Task: estimate the r²SCAN+rVV10 result for Ba₂Ag₄GeSb₃ in P-4m2.
Answer: number of electrons in occupied 4p states per Ge atom 3.0, centroid of the occupied Ge 4p PDOS (EF = 0) -2.57 eV, number of electrons in occupied 5s states per Sb atom 1.7, centroid of the occupied Sb 5s PDOS (EF = 0) -9.36 eV, number of electrons in occupied 5p states per Sb atom 4.2 and centroid of the occupied Sb 5p PDOS (EF = 0) -2.55 eV

Task: estimate the r²SCAN+rVV10 result for La3MgGaSe7 in P63.
Answer: number of electrons in occupied 4p states per Se atom 4.7 and DOS-weighted average of E − E_VBM over occupied Se 4p states -2.07 eV

Q: What does r2SCAN give for Li₂BiInSe₄ in P2/m?
A: The number of electrons in occupied 6s states per Bi atom is 2.0, the DOS-weighted average of E − E_VBM over occupied Bi 6s states is -9.94 eV, the number of electrons in occupied 6p states per Bi atom is 2.2, the number of electrons in occupied 5s states per In atom is 1.0, the DOS-weighted average of E − E_VBM over occupied In 5s states is -5.74 eV and the number of electrons in occupied 5p states per In atom is 1.6.

Task: estimate the r2SCAN result for Ba₂Zn₃GaAl₄ in P-4m2.
Answer: number of electrons in occupied 4p states per Ga atom 2.6, centroid of the occupied Ga 4p PDOS (EF = 0) -2.91 eV, number of electrons in occupied 3p states per Al atom 2.8 and centroid of the occupied Al 3p PDOS (EF = 0) -2.38 eV

Q: What does r2SCAN give for Cs₂ThMo₃O₁₂ in Pnnm?
A: The number of electrons in occupied 5p states per Cs atom is 6.0, the DOS-weighted average of E − E_VBM over occupied Cs 5p states is -5.43 eV, the number of electrons in occupied 6d states per Th atom is 1.3, the DOS-weighted average of E − E_VBM over occupied Th 6d states is -3.02 eV, the number of electrons in occupied 5f states per Th atom is 0.6 and the DOS-weighted average of E − E_VBM over occupied Th 5f states is -1.80 eV.

Q: What does r²SCAN+rVV10 give for Tl3CeAc2Te6 in C2/m?
A: The number of electrons in occupied 6d states per Ac atom is 1.9, the number of electrons in occupied 5f states per Ac atom is 0.4, the DOS-weighted average of E − E_VBM over occupied Ac 5f states is -2.97 eV, the number of electrons in occupied 5s states per Te atom is 1.7, the DOS-weighted average of E − E_VBM over occupied Te 5s states is -10.49 eV and the number of electrons in occupied 5p states per Te atom is 4.5.

Q: What does r2SCAN give for Nb₃VMo₄ in Pmmm?
A: The number of electrons in occupied 4d states per Nb atom is 4.2, the centroid of the occupied Nb 4d PDOS (EF = 0) is -2.17 eV, the number of electrons in occupied 3d states per V atom is 3.8, the centroid of the occupied V 3d PDOS (EF = 0) is -1.48 eV, the number of electrons in occupied 4d states per Mo atom is 5.3 and the centroid of the occupied Mo 4d PDOS (EF = 0) is -2.05 eV.

Q: What does r2SCAN give for NaClO₂ in C2/c?
A: The number of electrons in occupied 3p states per Cl atom is 3.5, the DOS-weighted average of E − E_VBM over occupied Cl 3p states is -5.91 eV, the number of electrons in occupied 2p states per O atom is 4.7 and the DOS-weighted average of E − E_VBM over occupied O 2p states is -3.74 eV.

Q: What does r2SCAN give for Ba3Bi(BO3)3 in R-3?
A: The number of electrons in occupied 5p states per Ba atom is 5.9, the DOS-weighted average of E − E_VBM over occupied Ba 5p states is -11.10 eV, the number of electrons in occupied 6s states per Bi atom is 1.8, the DOS-weighted average of E − E_VBM over occupied Bi 6s states is -8.35 eV, the number of electrons in occupied 6p states per Bi atom is 1.3 and the DOS-weighted average of E − E_VBM over occupied Bi 6p states is -4.50 eV.

Q: What does r²SCAN+U give for KCu(HSeO₃)₂Cl in P2/c?
A: The number of electrons in occupied 4p states per Se atom is 2.1, the DOS-weighted average of E − E_VBM over occupied Se 4p states is -5.08 eV, the number of electrons in occupied 3p states per Cl atom is 5.7, the DOS-weighted average of E − E_VBM over occupied Cl 3p states is -0.79 eV, the number of electrons in occupied 2p states per O atom is 4.9 and the DOS-weighted average of E − E_VBM over occupied O 2p states is -3.31 eV.

Q: What does r2SCAN give for Sr₂Pt₄GaAs₃ in P-4m2?
A: The number of electrons in occupied 4s states per As atom is 1.7, the centroid of the occupied As 4s PDOS (EF = 0) is -11.84 eV, the number of electrons in occupied 4p states per As atom is 3.7 and the centroid of the occupied As 4p PDOS (EF = 0) is -4.38 eV.

Q: What does r2SCAN give for LiCmMo2O8 in I-4?
A: The number of electrons in occupied 2p states per O atom is 4.7 and the DOS-weighted average of E − E_VBM over occupied O 2p states is -2.68 eV.

Task: estimate the r²SCAN+rVV10 result for Zr₃SbSe₈ in R-3m.
Answer: number of electrons in occupied 4d states per Zr atom 2.6, number of electrons in occupied 5s states per Sb atom 1.7, centroid of the occupied Sb 5s PDOS (EF = 0) -9.24 eV, number of electrons in occupied 5p states per Sb atom 2.5, number of electrons in occupied 4p states per Se atom 4.5 and centroid of the occupied Se 4p PDOS (EF = 0) -2.43 eV

Q: What does r2SCAN give for Ti₃AlC₄ in Pm-3m?
A: The number of electrons in occupied 3d states per Ti atom is 2.7, the number of electrons in occupied 3p states per Al atom is 1.6, the number of electrons in occupied 2p states per C atom is 3.4 and the centroid of the occupied C 2p PDOS (EF = 0) is -2.44 eV.

Q: What does r²SCAN+U give for MnIn₂GaO₆ in P1?
A: The number of electrons in occupied 4s states per Ga atom is 0.5, the DOS-weighted average of E − E_VBM over occupied Ga 4s states is -6.57 eV, the number of electrons in occupied 4p states per Ga atom is 0.7, the DOS-weighted average of E − E_VBM over occupied Ga 4p states is -4.53 eV, the number of electrons in occupied 2p states per O atom is 5.0 and the DOS-weighted average of E − E_VBM over occupied O 2p states is -3.20 eV.

Q: What does r2SCAN give for Cu12Zn3Ga in P4/mmm?
A: The number of electrons in occupied 4p states per Ga atom is 2.9 and the centroid of the occupied Ga 4p PDOS (EF = 0) is -4.17 eV.

Q: What does r2SCAN give for YPd₄Sn in Pbam?
A: The number of electrons in occupied 5p states per Sn atom is 2.8 and the centroid of the occupied Sn 5p PDOS (EF = 0) is -3.70 eV.

Task: estimate the r²SCAN+rVV10 result for C17H14ClN3O4 in C2/c.
Answer: number of electrons in occupied 2p states per N atom 3.6, DOS-weighted average of E − E_VBM over occupied N 2p states -4.51 eV, number of electrons in occupied 3p states per Cl atom 1.4 and DOS-weighted average of E − E_VBM over occupied Cl 3p states -7.78 eV

Q: What does r²SCAN+rVV10 give for La₇FeBr₁₂ in R-3?
A: The number of electrons in occupied 4p states per Br atom is 5.3 and the DOS-weighted average of E − E_VBM over occupied Br 4p states is -4.76 eV.

Task: estimate the r²SCAN+rVV10 result for SnS2 in P63/mmc.
Answer: number of electrons in occupied 5s states per Sn atom 1.2, DOS-weighted average of E − E_VBM over occupied Sn 5s states -7.42 eV, number of electrons in occupied 5p states per Sn atom 2.0, number of electrons in occupied 3p states per S atom 4.5 and DOS-weighted average of E − E_VBM over occupied S 3p states -1.78 eV

Q: What does r²SCAN+rVV10 give for TlGdSiS₄ in P2₁?
A: The number of electrons in occupied 6s states per Tl atom is 1.9, the DOS-weighted average of E − E_VBM over occupied Tl 6s states is -3.55 eV, the number of electrons in occupied 6p states per Tl atom is 0.8, the number of electrons in occupied 5d states per Gd atom is 1.7, the number of electrons in occupied 4f states per Gd atom is 7.1 and the DOS-weighted average of E − E_VBM over occupied Gd 4f states is -4.16 eV.

Q: What does r²SCAN+rVV10 give for Rb₃Nb₂Br₉ in P6₃/mmc?
A: The number of electrons in occupied 4p states per Rb atom is 6.0, the DOS-weighted average of E − E_VBM over occupied Rb 4p states is -11.21 eV, the number of electrons in occupied 4d states per Nb atom is 3.9, the number of electrons in occupied 4p states per Br atom is 5.4 and the DOS-weighted average of E − E_VBM over occupied Br 4p states is -3.43 eV.

Q: What does r2SCAN give for La₈CoSn₂ in C2/m?
A: The number of electrons in occupied 5d states per La atom is 2.3, the centroid of the occupied La 5d PDOS (EF = 0) is -1.43 eV, the number of electrons in occupied 4f states per La atom is 0.2, the centroid of the occupied La 4f PDOS (EF = 0) is -1.09 eV, the number of electrons in occupied 3d states per Co atom is 7.8 and the centroid of the occupied Co 3d PDOS (EF = 0) is -1.83 eV.

Task: estimate the r2SCAN result for Ba₄In₃Sn in Pmm2.
Answer: number of electrons in occupied 5p states per Ba atom 6.0, centroid of the occupied Ba 5p PDOS (EF = 0) -14.15 eV, number of electrons in occupied 5s states per In atom 1.5, centroid of the occupied In 5s PDOS (EF = 0) -5.00 eV, number of electrons in occupied 5p states per In atom 2.8 and centroid of the occupied In 5p PDOS (EF = 0) -1.27 eV

Q: What does r2SCAN give for Y₂TiPt₃Ga₄ in P-4m2?
A: The number of electrons in occupied 4d states per Y atom is 1.9, the centroid of the occupied Y 4d PDOS (EF = 0) is -2.53 eV, the number of electrons in occupied 3d states per Ti atom is 2.8, the centroid of the occupied Ti 3d PDOS (EF = 0) is -1.52 eV, the number of electrons in occupied 5d states per Pt atom is 8.9 and the centroid of the occupied Pt 5d PDOS (EF = 0) is -3.79 eV.

Task: estimate the r²SCAN+rVV10 result for La₄Sb₂AsSe in P2/m.
Answer: number of electrons in occupied 5d states per La atom 2.0, number of electrons in occupied 4f states per La atom 0.2, centroid of the occupied La 4f PDOS (EF = 0) -1.98 eV, number of electrons in occupied 5s states per Sb atom 1.5, centroid of the occupied Sb 5s PDOS (EF = 0) -9.01 eV and number of electrons in occupied 5p states per Sb atom 3.7

Q: What does r²SCAN+rVV10 give for CsCdAsS₃ in P2₁/c?
A: The number of electrons in occupied 5p states per Cs atom is 6.0, the DOS-weighted average of E − E_VBM over occupied Cs 5p states is -7.51 eV, the number of electrons in occupied 4d states per Cd atom is 10, the DOS-weighted average of E − E_VBM over occupied Cd 4d states is -7.54 eV, the number of electrons in occupied 4s states per As atom is 1.7 and the DOS-weighted average of E − E_VBM over occupied As 4s states is -10.22 eV.

Task: estimate the r²SCAN+rVV10 result for Rb₂MgIBr₃ in Immm.
Answer: number of electrons in occupied 4p states per Rb atom 6.0, DOS-weighted average of E − E_VBM over occupied Rb 4p states -9.66 eV, number of electrons in occupied 5p states per I atom 5.7, DOS-weighted average of E − E_VBM over occupied I 5p states -1.26 eV, number of electrons in occupied 4p states per Br atom 5.8 and DOS-weighted average of E − E_VBM over occupied Br 4p states -1.31 eV

Q: What does r²SCAN+rVV10 give for Au2SbS2 in C2/m?
A: The number of electrons in occupied 5d states per Au atom is 9.5, the DOS-weighted average of E − E_VBM over occupied Au 5d states is -3.36 eV, the number of electrons in occupied 5s states per Sb atom is 1.8, the DOS-weighted average of E − E_VBM over occupied Sb 5s states is -8.36 eV, the number of electrons in occupied 5p states per Sb atom is 2.7 and the DOS-weighted average of E − E_VBM over occupied Sb 5p states is -3.42 eV.

Q: What does r2SCAN give for BaAcTcN₄ in P2₁/m?
A: The number of electrons in occupied 4d states per Tc atom is 4.7, the DOS-weighted average of E − E_VBM over occupied Tc 4d states is -3.87 eV, the number of electrons in occupied 2p states per N atom is 4.0 and the DOS-weighted average of E − E_VBM over occupied N 2p states is -1.77 eV.

Task: estimate the r²SCAN+U result for CaLa₃Co₂O₈ in Cm.
Answer: number of electrons in occupied 2p states per O atom 5.0 and DOS-weighted average of E − E_VBM over occupied O 2p states -2.94 eV

Q: What does r2SCAN give for ordered Ba₀.₁₈₇₅Sr₀.₇₅Ca₀.₀₆₂₅ in P4/mmm?
A: The number of electrons in occupied 5p states per Ba atom is 6.0 and the centroid of the occupied Ba 5p PDOS (EF = 0) is -14.76 eV.